At the r2SCAN ΔSCF on r2SCAN+rVV10 geometries level, a surface Ti atom (bonded to 6 O; 1.5 Å below the adsorbate-free surface's top heavy atom) beside intact adsorbed Hf(NMe2)4 on surface-hydroxylated anatase TiO2(001) (4.7 OH_t/nm²) (surface coverage 0.78 nm⁻²) (remark: its lab check passed, but had no case like this; the real surface's full reconstruction is left out; its calibration, in a metal, may not carry over; at best metastable, as a reacted form is lower; less sure, as electrons probably drifted into a level that the hole pulls down; less sure for a transition metal in a compound) shows an EB(Ti 2p3/2) (adsorbate-free surface E_vac = 0, calibrated to one experimental line) of 463.20 eV.

According to r2SCAN+rVV10, one Xe atom in amorphous hydrogenated silicon carbonitride (a-SiCN:H) containing 21 at.% hydrogen (Si46N32C26H28 model) (at one cell's bottleneck, in a ring of 10 Si, 6 C and 4 N atoms, centred 1.83 Å from the nearest atom of the undisturbed glass, closest contact Xe to H 2.49 Å, at the transition state) (remark: the glass is a bond-switching model) has a harmonic vibrational frequency of the guest's highest mode with the glass atoms frozen of 140 cm^-1 and a 2nd highest harmonic normal-mode frequency of the gas species with the glass network fixed of 70 cm^-1.

At the HSE06 hybrid DFT level, Si on Hf's site near the interface of monoclinic HfO2(001) on amorphous SiO2 (interface 2, 0.4 Å deep in monoclinic HfO2, 7 bonds to O) (remark: one site in one model; a metastable level; includes a wider rearrangement of the stack; this method missed its lab check) shows a 0/-1 CTL referenced to the VBM of amorphous SiO2 of 6.08 eV and a thermodynamic transition level (0/-1), energy below the conduction band minimum of amorphous SiO2 of 1.39 eV.

At the r2SCAN+rVV10 on rescaled rev-vdW-DF2 geometries level, outward P diffusion at the Al-terminated (110) surface of γ-TiAl (indices of the four-atom cell, 1.5 P atoms/nm², from its most stable site up to 2.15 Å deep to that on the surface) (remark: not checked against measurements; the slab may have a lower magnetic state; the saddle leads to a state with a displaced host atom; not the effective barrier, as the route passes a lower minimum that would trap the atom) shows a transition-state energy relative to the initial state, excluding zero-point energy of 0.48 eV.